Crystal; Symmetry; Functional; Result
LaCoIn2Te; P4/mmm; r²SCAN+rVV10; "field gradient Vzz (Te) -7.38 ×10²¹ V/m²; field gradient's asymmetry (Te) 0.00"
Sr2Ca6IrAg; Fm-3m; DFT (r2SCAN); "field gradient Vzz (Sr) 0.00 ×10²¹ V/m²; field gradient Vzz (Ca) -3.78 ×10²¹ V/m²; field gradient's asymmetry (Ca) 0.00; quadrupole coupling size (Ca) 3.73 MHz; highest NQR line (Ca) 0.799 MHz; field gradient Vzz (Ir) 0.00 ×10²¹ V/m²"
La6BiP2Te3; C2/m; r²SCAN+rVV10; "field gradient Vzz (Bi) 6.57 ×10²¹ V/m²; field gradient's asymmetry (Bi) 0.04; quadrupole coupling size (Bi) 67.0 MHz; highest NQR line (Bi) 11.2 MHz; field gradient Vzz (P) -0.54 ×10²¹ V/m²; field gradient's asymmetry (P) 0.68"
Zr6CoP2; P-62m; DFT (r2SCAN); "field gradient Vzz (Co) 7.94 ×10²¹ V/m²; field gradient's asymmetry (Co) 0.00; quadrupole coupling size (Co) 80.7 MHz; highest NQR line (Co) 17.3 MHz; field gradient Vzz (P) -0.45 ×10²¹ V/m²; field gradient's asymmetry (P) 0.00"
Bi2MoO6; Pbca; DFT (r2SCAN); "field gradient Vzz (Bi) -34.8 ×10²¹ V/m²; field gradient's asymmetry (Bi) 0.33; quadrupole coupling size (Bi) 355 MHz; highest NQR line (Bi) 58.6 MHz; field gradient Vzz (Mo) -15.2 ×10²¹ V/m²; field gradient's asymmetry (Mo) 0.13"
KAu4Sn6; Fddd; DFT (r2SCAN); "field gradient Vzz (K) 0.88 ×10²¹ V/m²; field gradient's asymmetry (K) 0.07; quadrupole coupling size (K) 1.28 MHz; highest NQR line (K) 0.639 MHz"
CaLaFeMoO6; Pc; r²SCAN+U; "field gradient Vzz (Ca) -2.03 ×10²¹ V/m²; field gradient's asymmetry (Ca) 0.31; quadrupole coupling size (Ca) 2.01 MHz; highest NQR line (Ca) 0.426 MHz; field gradient Vzz (La) -10.2 ×10²¹ V/m²; field gradient's asymmetry (La) 0.66"
RbSrZnCl5; C2/c; r²SCAN+rVV10; "field gradient Vzz (Rb) 4.65 ×10²¹ V/m²; field gradient's asymmetry (Rb) 0.65; quadrupole coupling size (Rb) 15.0 MHz; highest NQR line (Rb) 8.02 MHz; field gradient Vzz (Sr) -7.08 ×10²¹ V/m²; field gradient's asymmetry (Sr) 0.22"
V2PdPt; Cmmm; DFT (r2SCAN); "field gradient Vzz (V) 2.75 ×10²¹ V/m²; field gradient's asymmetry (V) 0.14; quadrupole coupling size (V) 3.45 MHz; highest NQR line (V) 0.739 MHz; field gradient Vzz (Pd) -2.55 ×10²¹ V/m²; field gradient's asymmetry (Pd) 0.53"
BaIr2Si2; P2_1/c; DFT (r2SCAN); "field gradient Vzz (Ba) 7.62 ×10²¹ V/m²; field gradient's asymmetry (Ba) 0.98; quadrupole coupling size (Ba) 43.5 MHz; highest NQR line (Ba) 25.0 MHz"
C12H9ClN2O; P-1; r²SCAN+rVV10; "field gradient Vzz (O) -15.5 ×10²¹ V/m²; field gradient's asymmetry (O) 0.17; quadrupole coupling size (O) 9.57 MHz; highest NQR line (O) 2.85 MHz; field gradient Vzz (Cl) 34.3 ×10²¹ V/m²; field gradient's asymmetry (Cl) 0.09"
Pd3PtGe; C2/m; DFT (r2SCAN); "field gradient Vzz (Ge) -8.80 ×10²¹ V/m²; field gradient's asymmetry (Ge) 0.29; quadrupole coupling size (Ge) 41.7 MHz; highest NQR line (Ge) 6.90 MHz"
AM-1 (Na2TiSi4O11·2H2O); -; DFT (r2SCAN); "field gradient Vzz (Si) -2.44 ×10²¹ V/m²; field gradient's asymmetry (Si) 0.21"
Ba2LaCu2NbO8; I4/mcm; r²SCAN+U; "field gradient Vzz (Ba) -1.77 ×10²¹ V/m²; field gradient's asymmetry (Ba) 0.53; quadrupole coupling size (Ba) 10.1 MHz; highest NQR line (Ba) 5.28 MHz; field gradient Vzz (La) -8.81 ×10²¹ V/m²; field gradient's asymmetry (La) 0.00"
MgMnV5O12; P1; r²SCAN+U; "field gradient Vzz (Mg) 1.26 ×10²¹ V/m²; field gradient's asymmetry (Mg) 0.53; quadrupole coupling size (Mg) 6.05 MHz; highest NQR line (Mg) 1.73 MHz; field gradient Vzz (Mn) -4.21 ×10²¹ V/m²; field gradient's asymmetry (Mn) 0.63"
Pd4Pt5Ga4; I4/m; DFT (r2SCAN); "field gradient Vzz (Pd) 1.90 ×10²¹ V/m²; field gradient's asymmetry (Pd) 0.43; quadrupole coupling size (Pd) 30.3 MHz; highest NQR line (Pd) 8.78 MHz; field gradient Vzz (Ga) 3.71 ×10²¹ V/m²; field gradient's asymmetry (Ga) 0.31"